Formula	System	Functional	Remark	Result
oxygen vacancy near the a-SiO<sub>2</sub>/a-InGaZnO<sub>4</sub> interface	z = 4.2 Å into a-InGaZnO<sub>4</sub> (z = 0 at interface 1), bonding neighbors: 1 Ga, 2 In, E<sub>F</sub> = 0 at the a-InGaZnO<sub>4</sub> VBM, O<sub>2</sub> molecules as chemical potential reference	DFT (r2SCAN)	one site in one model; a nearby site is lower; a lower state of another sort isn't counted; a lower structure may be missing; not checked against measurements	defect formation energy in charge state +2 0.40 eV
symmetric Σ5 [001] tilt grain boundary on the (310) plane of CsCl-type NiAl containing Cu in place of Ni	3.86 solutes per nm² of boundary	r2SCAN + Landauer transport	this method missed its lab check on pure metals' clean boundaries; may not be converged	excess specific resistance relative to the clean boundary 0.024 fΩ m²; resistance–area product (RA) 0.599 fΩ m²; average reflection probability R 37.5 %; area-normalized Landauer conductance 0.6262 ×10¹⁵ S/m²
Al2O3 on cation-terminated In0.5Ga0.5As(001)	O atom (bonded to 3 Al at 1.83 to 1.90 Å; 2.6 Å from the defect's centre; 4.1 Å into the amorphous Al2O3 from the interface) at an O vacancy (charge 0; 5.8 Å into the amorphous Al2O3 from the interface) in a stack	HSE06 ΔSCF	atoms' shifts narrowly missed their lab check; one small model of the interface; the alloy is an ordered stand-in	XPS binding-energy shift of O 1s from the same atom's defect-free value -0.01 eV
Cu<sub>2</sub>O(100) with 5.6 bridging OH/nm² (model of native copper oxide)	reaction RuCp2 → C10H9Ru* + H* (by C-H scission; RuCp2 = bis(cyclopentadienyl)ruthenium), 1.43 nm² periodic slab, gas held at 10 Pa	transition-state theory on optB88-vdW//r2SCAN+rVV10	r2SCAN+rVV10 missed its lab check on sticking probabilities; a by-product's leaving isn't counted; a higher saddle may lie on the way; the product can fall back, so it assumes a further step that takes 1 s	log10(r<sub>net</sub> / s⁻¹) per site at 150 °C, competing reactions neglected -8.4; log10(r<sub>net</sub> / s⁻¹) per site at 250 °C, competing reactions neglected -6.7; log10(r<sub>net</sub> / s⁻¹) per site at 350 °C, competing reactions neglected -6.5; log10(r<sub>net</sub> / s⁻¹) per site at 450 °C, competing reactions neglected -7.2